Computed values

tetragonal Au4 Fe1(101) (I4/mmm), 8.4 Å slab / HISS / work function 4.92 eV
NiAs-type aluminum phosphide(10$\bar{1}$0) (P6$_{3}$/mmc), 18.6 Å slab / DFT-r2SCAN / work function 5.95 eV
tetragonal Al1 Ca1 Ga2 Mg1(100) (I$\bar{4}$m2), 6.4 Å slab / DFT-PBEsol / work function 3.89 eV
tetragonal Cu1 In4 Pd5(110) (P4/mmm), 4.5 Å slab / SOGGA / work function 4.50 eV
tetragonal Co5 Ta1 V2(100) (I4/mmm), 9.0 Å slab / DFT-r2SCAN / work function 4.55 eV
tetragonal Ge1 Ni4 Zn3(100) (I4/mmm), 3.8 Å slab / DFT-PBEsol / work function 4.58 eV
BaCaAu2 (Fm-3m), (110) surface, 10.7 Å film / DFT-r2SCAN / work function 2.22 eV
BaRhPtIn2 (P4/nmm), (100) surface, 9.3 Å film / r²SCAN+SOC / work function 3.54 eV
MgSc2Pt2 (P4/mbm), (100) surface, 3.7 Å film / DFT-r2SCAN / work function 3.20 eV
hexagonal Rh1 Y1 Zn1(10$\bar{1}$0) (P$\bar{6}$2m), 18.3 Å slab / DFT-HSE06 / work function 2.99 eV
CeCu2Si2, (100) film, about 8 Å thick, with Y for the outermost Ce / DFT-PBEsol / work function 4.27 eV
trigonal Au1 Bi2 Ni1(10$\bar{1}$0) (P$\bar{3}$m1), 7.5 Å slab / vdW-DF3-opt1 / work function 4.44 eV
tetragonal La2 Ni1 Y1(110) (P4mm), 7.4 Å slab / r²SCAN+rVV10 / work function 2.85 eV
Bi2 S3 Sb2 Te3, lead at the bismuth position in a sheet, on 1 of 4 sublattice sites / DFT (LDA) (remark: doubtful) / work function 5.56 eV
orthorhombic Ni1 Ru1 Si1(100) (Pnma), 8.2 Å slab / r²SCAN+rVV10 / work function 4.38 eV
Pd1 Pt1 Zn4, (100) slab, ca. 8 Å thick, in the ordered crystal's own setting, outermost Zn sites occupied by Ag / DFT-PBEsol / work function 4.41 eV
tetragonal B2 C1 Ni2 Sm1(100) (I4/mmm), 7.2 Å slab / DFT-PBEsol / work function 3.88 eV
orthorhombic Co4 Fe4 Ni1 Pt1(010) (Amm2), 5.4 Å slab / BLYP / work function 4.03 eV
orthorhombic O8 Ti3 V1(001) (Immm), 9.7 Å slab / DFT-PBEsol / work function 5.20 eV
tetragonal Ge1 Pd1 Pt1(100) (P4/nmm), 7.7 Å slab / DFT-PBEsol / work function 4.83 eV
hexagonal Sn1 V1(10$\bar{1}$0) (P6/mmm), 12.5 Å slab / HISS / work function 4.08 eV
orthorhombic Bi2 Rh2 Y1(010) (Pmmn), 7.1 Å slab / rev-vdW-DF2 / work function 4.04 eV
monoclinic Ag1 Al1 Sr2(010) (P2$_{1}$/m), 7.0 Å slab / HSE12s / work function 2.83 eV
Cu3Au-type Pt$_{3}$Sn(311), 4.8 Å slab / r²SCAN+D3(BJ)-ATM+SOC / work function 5.00 eV
HfTiNi2 (P21/m), (010) surface, 5.9 Å film / DFT-PBEsol / work function 4.10 eV
tetragonal Co5 Si1(110) (P4/mmm), 3.6 Å slab / DFT-r2SCAN / work function 4.50 eV
Hf1 Ir2 Sc1, (100) slab, thickness ≈ 9 Å, indexed as {110} in the underlying cubic cell / DFT-HSE06 / work function 4.30 eV
tetragonal Co4 Cu1 Sc5(110) (P4/mmm), 4.3 Å slab / r²SCAN+rVV10 / work function 3.33 eV
BaAuNiSn2 (P4/nmm), (100) surface, 7.0 Å film / DFT-r2SCAN / work function 3.48 eV
B2 GdAl(110), 7.6 Å slab / DFT-r2SCAN / work function 3.59 eV
monoclinic In3 Pt2 Y2(110) (C2/m), 11.9 Å slab / MVS / work function 3.42 eV
tetragonal Nb1 Ti8(001) (I4/mmm), 8.0 Å slab / DFT-HSE06 / work function 3.87 eV